Computed values

crystal  space group  method  result
La₃CoSiS₇  P6₃  r2SCAN  elastic constant (C11) 109 GPa; elastic constant (C12) 43.4 GPa; elastic constant (C13) 49.3 GPa; elastic constant (C33) 103 GPa; elastic constant (C44) 37.2 GPa
ScZr₃Sn₂  P4̄m2  r2SCAN  elastic constant (C11) 126 GPa; elastic constant (C12) 91.1 GPa; elastic constant (C13) 62.9 GPa; elastic constant (C33) 208 GPa; elastic constant (C44) 41.8 GPa; elastic constant (C66) 83.1 GPa
ZnV₂O₄  P1  r²SCAN+U  elastic constant (C45) -1.3 GPa; elastic constant (C46) -2.4 GPa; elastic constant (C56) 13.7 GPa
La₁₀In₃As₃  P6̄2m  r2SCAN  elastic constant (C11) 91.8 GPa; elastic constant (C12) 36.6 GPa; elastic constant (C13) 32.9 GPa; elastic constant (C33) 68.2 GPa; elastic constant (C44) 26.1 GPa
ScAlN₂  Pmc2₁  r2SCAN  elastic constant (C11) 291 GPa; elastic constant (C12) 138 GPa; elastic constant (C13) 125 GPa; elastic constant (C22) 301 GPa; elastic constant (C23) 154 GPa; elastic constant (C33) 146 GPa
Rh₂Ga₉  P2₁/c  r2SCAN  elastic constant (C44) 69.6 GPa; elastic constant (C55) 41.7 GPa; elastic constant (C66) 60.7 GPa; elastic constant (C15) -23.6 GPa; elastic constant (C25) 1.5 GPa; elastic constant (C35) -10.6 GPa
Hf3RhCu2Al3  P-62m  r2SCAN  elastic constant (C11) 237 GPa; elastic constant (C12) 93.9 GPa; elastic constant (C13) 122 GPa; elastic constant (C33) 202 GPa; elastic constant (C44) 110 GPa
Hf₂TaZn  P4/mmm  r2SCAN  elastic constant (C11) 155 GPa; elastic constant (C12) 125 GPa; elastic constant (C13) 121 GPa; elastic constant (C33) 144 GPa; elastic constant (C44) 104 GPa; elastic constant (C66) 55.5 GPa
ZnAl₂Se₃S  P1  r2SCAN  elastic constant (C45) -0.1 GPa; elastic constant (C46) 0.1 GPa; elastic constant (C56) 0.4 GPa
LiLaTiO₄  P4/nmm  r2SCAN  elastic constant (C11) 238 GPa; elastic constant (C12) 90.5 GPa; elastic constant (C13) 109 GPa; elastic constant (C33) 125 GPa; elastic constant (C44) 77.4 GPa; elastic constant (C66) 89.1 GPa
CaAgP  P2₁/m  r2SCAN  elastic constant (C11) 128 GPa; elastic constant (C12) 43.5 GPa; elastic constant (C13) 42.6 GPa; elastic constant (C22) 138 GPa; elastic constant (C23) 47.6 GPa; elastic constant (C33) 125 GPa
Pd₈SnBi₂  C2/m  r2SCAN  elastic constant (C46) -4.3 GPa
Sr₂LaRuO₆  P2₁/c  r2SCAN  elastic constant (C46) 9.1 GPa
ScMo₃  Immm  r2SCAN  elastic constant (C44) 85.8 GPa; elastic constant (C55) 85.5 GPa; elastic constant (C66) 40.8 GPa
V₆ZnGa₂  P1̄  r2SCAN  elastic constant (C44) 77.2 GPa; elastic constant (C55) 75.1 GPa; elastic constant (C66) 59.5 GPa; elastic constant (C14) 19.1 GPa; elastic constant (C15) -10.8 GPa; elastic constant (C16) -2.0 GPa
Co2Si(P2O7)2  C2/c  r²SCAN+U  elastic constant (C11) 158 GPa; elastic constant (C12) 46.0 GPa; elastic constant (C13) 52.2 GPa; elastic constant (C22) 111 GPa; elastic constant (C23) 39.0 GPa; elastic constant (C33) 142 GPa
C₁₆H₁₂CdN₆S₄  P2₁/c  r²SCAN+rVV10  elastic constant (C11) 25.9 GPa; elastic constant (C12) 11.2 GPa; elastic constant (C13) 14.5 GPa; elastic constant (C22) 19.7 GPa; elastic constant (C23) 10.3 GPa; elastic constant (C33) 21.7 GPa
Zr₆ZnO  P1̄  r2SCAN  elastic constant (C44) 58.9 GPa; elastic constant (C55) 38.6 GPa; elastic constant (C66) 46.9 GPa; elastic constant (C14) -8.6 GPa; elastic constant (C15) -7.9 GPa; elastic constant (C16) 9.3 GPa
Nb4RhPt3  C2/m  r2SCAN  elastic constant (C46) -10.3 GPa
Rh₃Se₄  P1̄  r2SCAN  elastic constant (C45) 13.5 GPa; elastic constant (C46) -3.8 GPa; elastic constant (C56) -0.7 GPa
perovskite manganese titanate  -  r²SCAN+U  elastic constant (C44) 93.8 GPa; elastic constant (C55) 110 GPa; elastic constant (C66) 98.2 GPa
Sr₅Al₂As₆  Pbam  r²SCAN+rVV10  elastic constant (C11) 112 GPa; elastic constant (C12) 19.2 GPa; elastic constant (C13) 22.6 GPa; elastic constant (C22) 90.3 GPa; elastic constant (C23) 31.0 GPa; elastic constant (C33) 103 GPa
RhTi₂Se₆  C2/m  r²SCAN+rVV10  elastic constant (C11) 43.4 GPa; elastic constant (C12) 19.9 GPa; elastic constant (C13) 36.3 GPa; elastic constant (C22) 123 GPa; elastic constant (C23) 21.7 GPa; elastic constant (C33) 63.0 GPa
Ba₄Cu₃ScO₉  Pm3̄n  r2SCAN  elastic constant (C11) 214 GPa; elastic constant (C12) 78.1 GPa; elastic constant (C44) 59.6 GPa
ScIrSi3  I4mm  r2SCAN  elastic constant (C11) 190 GPa; elastic constant (C12) 91.6 GPa; elastic constant (C13) 111 GPa; elastic constant (C33) 269 GPa; elastic constant (C44) 44.9 GPa; elastic constant (C66) 39.3 GPa
TaNbMoFe  F4̄3m  r2SCAN  elastic constant (C11) 366 GPa; elastic constant (C12) 121 GPa; elastic constant (C44) 78.6 GPa
K2TiSi6O15  P-1  r2SCAN  elastic constant (C24) 12.1 GPa; elastic constant (C25) 0.3 GPa; elastic constant (C26) -21.0 GPa; elastic constant (C34) -11.9 GPa; elastic constant (C35) -2.0 GPa; elastic constant (C36) -21.7 GPa
Ca4Ni2RhC5  C2/m  r2SCAN  elastic constant (C44) 29.0 GPa; elastic constant (C55) 73.4 GPa; elastic constant (C66) 9.0 GPa; elastic constant (C15) -20.0 GPa; elastic constant (C25) -1.2 GPa; elastic constant (C35) -16.3 GPa
La₁₄MgAl  P4/mmm  r2SCAN  elastic constant (C11) 56.3 GPa; elastic constant (C12) 8.5 GPa; elastic constant (C13) 19.8 GPa; elastic constant (C33) 38.6 GPa; elastic constant (C44) 21.8 GPa; elastic constant (C66) 11.6 GPa
HfTi₂In  P4/mmm  r2SCAN  elastic constant (C11) 148 GPa; elastic constant (C12) 78.4 GPa; elastic constant (C13) 80.9 GPa; elastic constant (C33) 143 GPa; elastic constant (C44) 81.2 GPa; elastic constant (C66) 90.4 GPa
C32H28F6N8O4Zn  P-1  r²SCAN+rVV10  elastic constant (C45) -1.5 GPa; elastic constant (C46) 1.7 GPa; elastic constant (C56) 1.0 GPa
FeRh₂Pt  I4̄m2  r2SCAN  elastic constant (C11) 335 GPa; elastic constant (C12) 217 GPa; elastic constant (C13) 178 GPa; elastic constant (C33) 345 GPa; elastic constant (C44) 143 GPa; elastic constant (C66) 154 GPa